| Crystal | Symmetry | Method | Remark | Result |
|---|---|---|---|---|
| Ba3Ge2O4Te3 | R3m | r²SCAN with independent particles and G0W0's gap, where absorption reaches 1 per μm | 0.52 eV above the gap | optical absorption edge taken at α = 1 μm⁻¹ 3.63 eV |
| Lu2AgCuTe4 | P-4, no. 81 | r²SCAN+rVV10 | - | total (electronic + ionic) dielectric constant 17.8 |
| CuZnAsSe$_4$ | I-4 | r²SCAN+rVV10 | - | calculated bandgap energy 0.62 eV |
| Cu4SI2 | C2 | r²SCAN with spin-orbit coupling | - | energy gap from the r2SCAN meta-GGA with spin-orbit interaction 1.13 eV |